Calculated properties

With rev-vdW-DF2, we obtain for the reaction Ir(MeCp)(chd)* + H* → Ir(chd)* + MeCpH* on Ir(211) precovered with 5.5 H per nm² (1.82 nm² cell, MeCpH: 1-methylcyclopentadiene, chd: 1,3-cyclohexadiene) (remark: the barrier may be too low, as DFT didn't follow the whole path; a lower path may have been missed) a Ir-C distance in the transition state (breaking bond) of 2.46 Å, a C-H distance in the transition state (forming bond) of 1.51 Å, a magnitude of the transition state's imaginary frequency (rigid slab) of 818 cm-1, a net Bader charge on the adsorbate in the transition state of -0.07 e and a zero-point correction to the forward barrier of -0.02 eV.